DFT results

Calculations on As2Sr (space group P21/m, no. 11) with PET-OMat-S (machine-learned potential) (remark: without LO-TO splitting) yield a top zone-centre optical mode of 222 1/cm. Calculations on Ti2W (space group I4/mmm) (+3% biaxial strain in the (001) plane) with EAM (force field) (remark: without LO-TO splitting) yield a top zone-centre optical mode of 273 1/cm. Calculations on As4CdGa4Se (space group R3m, no. 160) with PET-OMat-S+D3(BJ) (machine-learned potential) (remark: without LO-TO splitting) yield a top zone-centre optical mode of 267 1/cm. With MACE-MPA-0 (machine-learned potential), we obtain for C2Fe2La (space group I4/mmm, no. 139) (biaxial ε_∥ = +1.5%, (001) plane) (remark: without LO-TO splitting) a top zone-centre optical mode of 561 1/cm. With r2SCAN meta-GGA, we obtain for CdAg2TiS4 (space group I-4) (on the lattice of MgAg2TiS4) (remark: without LO-TO splitting) a top zone-centre optical mode of 414 1/cm. Calculations on Bi3HfHgLa (space group P21/m, no. 11) with DFT (PBEsol) (remark: without LO-TO splitting) yield a top zone-centre optical mode of 138 1/cm. With r2SCAN meta-GGA, we obtain for MnP-type PtSi (strained +6.75% in shear between [010] and [100]) (remark: without LO-TO splitting) a top zone-centre optical mode of 418 1/cm. Calculations on AgCa2In (space group P4/mmm, no. 123) with DFT (PBEsol) (remark: without LO-TO splitting) yield a top zone-centre optical mode of 173 1/cm. With HSE06 hybrid DFT, we obtain for MgO3V (space group Cmcm, no. 63) (-3% strain applied along the [001] axis) (remark: without LO-TO splitting) a top zone-centre optical mode of 1019 1/cm. With HISS, we obtain for Ti4IrAu (space group P4/mmm) (remark: without LO-TO splitting) a top zone-centre optical mode of 380 1/cm. With DFT (PBEsol), we obtain for AlPd (space group Pmmn, no. 59) (remark: without LO-TO splitting) a top zone-centre optical mode of 311 1/cm. Calculations on BCoLuN (space group P4/nmm, no. 129) with MACE-MPA-0 (machine-learned potential) (remark: without LO-TO splitting) yield a top zone-centre optical mode of 913 1/cm. Calculations on Cl6LiRbSn (space group P312, no. 149) with r²SCAN+D3(BJ) (remark: without LO-TO splitting) yield a top zone-centre optical mode of 325 1/cm. With DFT (PBEsol), we obtain for AlCo2Ga (space group Fm-3m) (remark: without LO-TO splitting) a top zone-centre optical mode of 342 1/cm. With r2SCAN meta-GGA, we obtain for CdHgO2 (space group R-3m, no. 166) (remark: without LO-TO splitting) a top zone-centre optical mode of 651 1/cm. With B3LYP, we obtain for CdAl2O4 (space group P-42m) (remark: without LO-TO splitting) a top zone-centre optical mode of 718 1/cm. Calculations on chalcopyrite ZnGeSb2 (space group I-42d) (+3% biaxial strain in the (001) plane) with PET-OMAD-S (machine-learned potential) (remark: without LO-TO splitting) yield a top zone-centre optical mode of 214 1/cm. Calculations on Ba3Lu2O7 (space group I4/mmm, no. 139) (biaxial ε_∥ = +2%, (110) plane) with r2SCAN meta-GGA (remark: without LO-TO splitting) yield a top zone-centre optical mode of 530 1/cm. With MACE-MPA-0 (machine-learned potential), we obtain for Ge2Sn (space group Imm2, no. 44) (remark: without LO-TO splitting) a top zone-centre optical mode of 226 1/cm. With PET-OMat-S (machine-learned potential), we obtain for Zr2N (space group I41/amd) (+1.5% biaxial strain in the (001) plane) (remark: without LO-TO splitting) a top zone-centre optical mode of 522 1/cm. With DFT (PBEsol), we obtain for BaBi2Mn2 (space group I4/mmm, no. 139) (remark: without LO-TO splitting) a top zone-centre optical mode of 190 1/cm. With DFT (PBEsol), we obtain for MgZrIrNi (space group F-43m) (remark: without LO-TO splitting) a top zone-centre optical mode of 303 1/cm. With r2SCAN meta-GGA, we obtain for Cd3In3P3SSe2 (space group Cm, no. 8) (at p = 1.5 GPa) (remark: without LO-TO splitting) a top zone-centre optical mode of 353 1/cm. With r2SCAN meta-GGA, we obtain for Al3PAsSb (space group C2221) (at 4.5 GPa) (remark: without LO-TO splitting) a top zone-centre optical mode of 453 1/cm. With DFT (PBEsol), we obtain for cubic FLaO (space group F-43m, no. 216) (remark: without LO-TO splitting) a top zone-centre optical mode of 358 1/cm. With DFT (PBEsol), we obtain for In3Al2N3P2 (space group R3m) (on the lattice of Ga3Al2N3P2) (remark: without LO-TO splitting) a top zone-centre optical mode of 824 1/cm. Calculations on Co3PtN (space group Pm-3m) with DFT (PBEsol) (remark: without LO-TO splitting) yield a top zone-centre optical mode of 571 1/cm. Calculations on L12-ordered CrPt3 (biaxial ε_∥ = +0.75%, (001) plane) with BEEF-vdW (remark: without LO-TO splitting) yield a top zone-centre optical mode of 189 1/cm. With HSE06 hybrid DFT, we obtain for MoN (space group P63/mmc, no. 194) (+2.4% biaxial strain parallel to (11-20), zero out-of-plane strain) (remark: without LO-TO splitting) a top zone-centre optical mode of 583 1/cm. Calculations on FeGaMnPt (space group F-43m, no. 216) (keeping the MnFeNiGa lattice) with HSE06 hybrid DFT (remark: doubtful; without LO-TO splitting) yield a top zone-centre optical mode of 267 1/cm. Calculations on AgCl6IrK2 (space group P-3m1, no. 164) (-0.5% strain applied along the [1-100] axis) with HSE06 hybrid DFT (remark: without LO-TO splitting) yield a top zone-centre optical mode of 323 1/cm. Calculations on InSr4Zn (space group P4/mmm, no. 123) with MACE-MPA-0 (machine-learned potential) (remark: without LO-TO splitting) yield a top zone-centre optical mode of 100 1/cm.